First-principles data

formula; system; method; remark; result
initially bare TiN(100), then modified (N replaced by 2 O: 5.6 per nm²); recoil ejection of O from the surface, kick along the outward normal to the O atom, which has 2 O-Ti bonds to the surface and lies 0.02 Å below the highest atom, 0.71 nm² cell at 0 K; r2SCAN meta-GGA; not checked against measurements; frozen-atom removal energy (to take neutral O far away with every atom frozen) 8.31 eV
amorphous In-Zn oxide (In:Zn = 5:1); O atom (bonded to 3 In and 1 Zn at 2.01 to 2.34 Å), defect-free, quenched sample 2; r2SCAN meta-GGA; "such values missed their lab check; a learned potential made the glass"; "quadrupole coupling C_Q of ¹⁷O 1.98 MHz; field-gradient asymmetry η 0.32"
non-crystalline In-Zn oxide of metal composition In:Zn = 1:3; O atom (bonded to 1 In and 3 Zn at 1.90 to 2.22 Å), defect-free, quenched sample 2; r2SCAN with semicore states; "such values missed their lab check; a learned potential made the glass"; quadrupole coupling C_Q of ¹⁷O 3.31 MHz
amorphous InGaZnO4 (cooled at 270 K/ps); "Ga atom (bonded to 5 O; 3.72 Å from the defect) at interstitial H (charge -1; as H on metal; nearest metals Zn at 1.7 Å, In at 1.9 Å, Zn at 2.6 Å, Ga at 2.8 Å and Ga at 3.0 Å)"; HSE06 on r2SCAN geometries; "such values missed their lab check; a learned potential made the glass; usually not the lowest form at this charge"; quadrupole coupling C_Q of ⁷¹Ga -10.7 MHz
gaseous In(dmp); name: (3-dimethylaminopropyl)indium; ωB97M-V//ωB97X-D3(BJ); -; "C 2p share of the orbital emptied by vertical ionization 33 %; In 5p share of the orbital emptied by vertical ionization 28 %; In 5s share of the orbital emptied by vertical ionization 26 %; C 2s share of the orbital emptied by vertical ionization 4 %; share of the orbital emptied by vertical ionization that lies outside the free atoms' occupied shells 4 %; root-mean-square radius of the orbital emptied by vertical ionization 2.1 Å"
non-crystalline Al₂O₃ with 7.2 surface OH groups per square nanometer; "reaction C4H12NOSi* + H2 → C4H13NOSi + H* at a full inhibitor layer of bis(dimethylamino)dimethylsilane (bound by SiMe2(NMe2)2 + H* → SiC4H12N* + C2H7N; 1.8 per nm²), 1.11 nm² cell"; HSE06-D3(BJ)//r2SCAN+rVV10; "r2SCAN+rVV10 missed its lab check on layers' densities and losses; an unconfirmed saddle; one patch of a glass that a learned potential made; the slab has a lower form"; "activation barrier (from the adsorbed state) 1.83 eV; transition-state energy (relative to the separated reactants) 1.74 eV"
Cu₂O(100) with 5.6 bridging OH/nm² (model of native copper oxide); Mo(C6H6)2 adsorbed, 1.43 nm² cell; r2SCAN+rVV10; -; "change in the cell's dipole moment on adsorption (positive if its positive end points outward) 0.44 e Å; zero-point correction to the adsorption energy 0.02 eV; harmonic entropy of adsorption (250 °C, 1 bar) -165 J/(mol K)"
non-crystalline In-Ga oxide of metal composition In:Ga = 2:1; "O atom (bonded to 2 In and 1 Ga; 2.75 Å from the defect) at an O vacancy holding one H (charge -1; as H on metal; the missing O was bonded to 2 In and 1 Ga; nearest metals In at 1.8 Å, In at 2.2 Å, Ga at 2.9 Å, Ga at 3.2 Å and Ga at 3.2 Å)"; LAK on r2SCAN geometries; "such values missed their lab check; a learned potential made the glass; it may ionize in a larger cell; metals trap two of the electrons, and in HSE06 such forms are almost never as stable as charge +1"; quadrupole coupling C_Q of ¹⁷O 3.82 MHz
gaseous SiMe2(SiMe3); name: dimethyl(trimethylsilyl)silicon; binary-encounter-Bethe (BEB) theory on Hartree-Fock orbitals with an ωB97M-V threshold; not checked against measurements; "total electron-impact ionization cross section at 8 eV 0.325 Å²; total electron-impact ionization cross section at 10 eV 0.823 Å²; total electron-impact ionization cross section at 12 eV 1.60 Å²; total electron-impact ionization cross section at 15 eV 3.47 Å²; total electron-impact ionization cross section at 20 eV 8.65 Å²; total electron-impact ionization cross section at 30 eV 15.7 Å²"
gas-phase dissociation SnMe2(OH)2 → SnMe(OH)2 + CH3; -; ωB97M-V//ωB97X-D3(BJ); not checked against measurements; bond dissociation energy at 0 K 2.91 eV
one Ta atom on a free-standing trigonal-prismatic (1H) MoTe₂ monolayer lacking one Te atom in the upper face and the Te atom directly beneath it; where it lands, in a periodic sheet of 61 atoms; r2SCAN+rVV10; -; "highest filled level relative to the vacuum (on the atom's side) -4.56 eV; lowest empty level relative to the vacuum (on the atom's side) -3.94 eV"
aqueous cleavage of the Ge-N bond of Ge(OH)3-NHGeH3 (a cluster model of germanium oxynitride) by HF with H3O⁺; 3 further explicit waters, etchant at 1 mol/L, its parts already together, associative path; ωB97M-V/C-PCM//B3LYP-D4; "this method missed its lab check; the change with temperature is unreliable"; log10 of the Eyring rate per bond in s⁻¹ (80 °C, 1 mol/L of preassociated etchant) 3.7